crystal; symmetry; case; theory; electron affinity [eV]
O8TaTi3; P2; (001) facet, terminated by 2 O, with Ti and Ta beneath, from the bulk band edges; HSE; 4.30